[r2SCAN ΔSCF] amorphous In-Ga-Zn oxide (In:Ga:Zn = 1:2:1), In atom (with a share of the trapped electrons; neighbours O at 2.11, 2.11 and 2.24 Å; nearest metal In at 2.91 Å; 3.6 Å from the defect) at an O vacancy holding one H (charge -1; as H on metal; the missing O was bonded to 1 In and 2 Ga; nearest metals Ga at 1.9 Å, Ga at 1.9 Å, Zn at 3.0 Å, Ga at 3.1 Å and Ga at 3.2 Å) (remark: not checked against measurements; a learned potential made the glass; it may ionize in a larger cell; metals trap two of the electrons, and in HSE06 such forms are almost never as stable as charge +1; includes a lasting rearrangement of the glass; without the cell's charged background, about 0.2 eV higher per unit of positive charge): EB(In 3d) − ⟨EB(In 3d, defect-free film)⟩ = -0.76 eV
[r2SCAN+rVV10] a single V adatom on TiN(111), with a full layer of O in the places of the next N (remark: this method missed its lab check on barriers; functionals disagree on its spin; an idealized termination): lowest hopping diffusion barrier = 0.778 eV
[HSE06 ΔSCF on r2SCAN+rVV10 geometries] amorphous Al2O3 with 7.2 OH per nm², C atom (bonded to 3 H and C) of intact adsorbed BuPO3H2, coverage 0.45 per nm² (remark: not checked against measurements; one small patch, and a learned potential made the glass; the surface is metastable, as it has a lower form): core-level C 1s binding-energy shift (relative to C bonded to 3 H and C in gaseous BuPO3H2) = -0.76 eV
[TASK] substitutional O on an As site near the Al2O3/In0.5Ga0.5As(001) interface with As-terminated In0.5Ga0.5As, 9.4 Å into the In0.5Ga0.5As from interface 2, the lower As-terminated (001) face of In0.5Ga0.5As against Al2O3, at a site bonded to 2 Ga + 2 In (remark: one site in one model; a metastable level in HSE06; the same calculation in HSE06 missed its lab check): Fermi level position above the In0.5Ga0.5As VBM where the stable charge state changes between +1 and 0 = 0.80 eV, Fermi level position above the In0.5Ga0.5As VBM where the stable charge state changes between 0 and -1 = 0.42 eV
[transition-state theory on rev-vdW-DF2] adsorbed Sb monomer on clean TaN(100) (cubic, distorted) (remark: the same calculation in r2SCAN+rVV10 missed its lab check on barriers; a lower route may have been missed; a soft, vacancy-free slab, unlike the real crystal): surface-diffusion hop rate per path, second-lowest-barrier direction, 25 °C = 2700 s⁻¹, surface-diffusion hop rate per path, second-lowest-barrier direction, 100 °C = 150000 s⁻¹, surface-diffusion hop rate per path, second-lowest-barrier direction, 250 °C = 1.5e+07 s⁻¹, surface-diffusion hop rate per path, second-lowest-barrier direction, 400 °C = 1.9e+08 s⁻¹
[r2SCAN-D4//ωB97X-D3(BJ)] the reactant complex of the gas-phase abstraction Cu(P(CH3)3)(acac) + O → Cu(CH3C(O)CHC(CH2)O)(P(CH3)3) + OH, triplet; acac: acetylacetonate (remark: not checked against measurements): ΔH_298 with respect to the isolated reactants = -200.7 kJ mol⁻¹
[RPBE//r2SCAN+rVV10] otherwise H-covered AlN(0001), reaction AlCl3(g) + NH2* → NH(AlCl2)* + HCl(g) (exchange with a surface group; the two bonds swap partners) at a surface Al atom, H on three top atoms in four, a neighbouring Al bears H, 1.00 nm² cell (remark: not checked against measurements; the surface rearranged as it relaxed): reaction energy after desorption of the gaseous product, relative to the separated reactants = 0.10 eV
[HSE06] HZO (Pc), aluminum substituting for zirconium complexed with a vacancy on the oxygen sublattice, polar orthorhombic phase, Hf and Zr in alternate (001) planes, charge 0, spin 1/2, on the O site with 2 Hf and 2 Zr at a mean 2.19 Å, about C1 symmetry: total spin-up minus spin-down population of the Al atoms = 0.00 electrons, total spin-up minus spin-down population of the Hf atoms = 0.32 electrons, total spin-up minus spin-down population of the O atoms = 0.31 electrons, total spin-up minus spin-down population of the Zr atoms = 0.37 electrons
[transition-state theory on r2SCAN+rVV10] β-ZrF4(100) carrying one extra ZrF4 formula unit, ligand transfer F* + SOCl2 → Cl* + SOFCl, which hands Cl to the added Zr atom (originally bonded to 6 F), 1.54 nm² cell (remark: this method missed its lab check on barriers; a higher saddle may lie on the way; the barrier may be largely the molecule's release from another site): common logarithm of the reaction frequency per free site in s⁻¹ at 150 °C, gas supplied at 1 Torr = -3.7, common logarithm of the reaction frequency per free site in s⁻¹ at 250 °C, gas supplied at 1 Torr = -2.9, common logarithm of the reaction frequency per free site in s⁻¹ at 350 °C, gas supplied at 1 Torr = -2.3, log10 k_ads→TS (s⁻¹) at 150 °C, adsorbed state as reactant = -1.9, log10 k_ads→TS (s⁻¹) at 250 °C, adsorbed state as reactant = 1.0, log10 k_ads→TS (s⁻¹) at 350 °C, adsorbed state as reactant = 2.9
[r2SCAN] amorphous oxide of Ga and Zn in the atomic ratio 1:5, Zn atom (bonded to 4 O; 3.33 Å from the defect) at an O vacancy holding one H (charge -1; as H on metal; the missing O was bonded to 1 Ga and 3 Zn; nearest metals Zn at 1.6 Å, Zn at 2.2 Å, Zn at 2.2 Å, Ga at 2.3 Å and Zn at 3.3 Å) (remark: not checked against measurements; a learned potential made the glass; it may ionize in a larger cell; metals trap two of the electrons, and in HSE06 such forms are almost never as stable as charge +1; without the cell's charged background, about 0.2 eV higher per unit of positive charge; with the core hole its sign may differ): initial-state Zn 1s core-level binding energy shift relative to the Zn average in the defect-free film = -0.33 eV, Zn 1s binding energy shift without final-state effects, relative to the same atom in the absence of the defect = -0.02 eV
[r2SCAN+rVV10] single Ti atom adsorbed on Pt(100) (remark: this method missed its lab check on metal adatoms; the adatom is metastable, as it's lower once it enters or rearranges the surface): ΔE_ads from the free atom (negative = exothermic) = -7.767 eV
[binary-encounter-Bethe (BEB) theory on G0W0 levels//ωB97X-D3(BJ)] gaseous SiH3(OiPr), name: isopropoxysilane (remark: this method missed its lab check): σ_max (total electron-impact ionization) = 14.5 Å²
[DD-PBE0 on HSE06 geometries] 4H-silicon carbide, boron substituting for carbon complexed with beryllium substituting for silicon, 4H polytype, charge -2, spin 1/2, on the hexagonal site of Si and the quasi-cubic site of C, about Cs symmetry, nucleus: Si with 3 C at 1.89 to 1.91 Å and 1 B at 1.91 Å, 1.91 Å from the atom with the most spin, mean of 2 alike (remark: the isotropic part lacks core polarization): isotropic hyperfine constant a(²⁹Si) = 18.8 MHz, anisotropic HF interaction constant b for ²⁹Si (defined by A∥ = a + 2b) = -1.85 MHz
[HSE06] monoclinic HfO2 (P21/c), Lu on Hf's site next to a vacancy of O, charge 0, spin 1/2, on the O site with 3 Hf at a mean 2.08 Å, about C1 symmetry, nucleus: O with 3 Hf at 2.04 to 2.17 Å, 3.73 Å from the atom with the most spin: local p-channel spin population (PAW-sphere projection) = 0.006 electrons
[optB88-vdW on rev-vdW-DF2 geometries] bare monoclinic ZrO2(001), ordered monolayer of the thiol C8H18S (R-SH → RS* + H*, R = octyl, H* on a surface anion), 3.73 molecules per nm², 1 per cell (remark: not checked against measurements; the surface may rebuild to a lower form): energy of reaction per attached molecule starting from the unfunctionalised substrate and the gas (negative if downhill) = -2.32 eV
[harmonic transition-state theory on r2SCAN+rVV10//rev-vdW-DF2] the reaction Rh(CH2CHCHCH2)(Cp)* → Rh(CH2CHCCH2)(Cp)* + H* on Rh(211) precovered with 7.9 NH per nm², 1.78 nm² cell (remark: the same calculation in rev-vdW-DF2 missed its lab check on clean surfaces' barriers; the slab's lower magnetic state isn't used; may be too fast, as any rise to the separated fragments isn't counted): log10 of the forward rate constant in s⁻¹ at 200 °C = 10.3, log10 of the forward rate constant in s⁻¹ at 300 °C = 10.6, log10 of the forward rate constant in s⁻¹ at 400 °C = 10.9, log10 of the unblocked reaction probability per gas-surface encounter at 300 °C (no blocking by the layer) = 0.0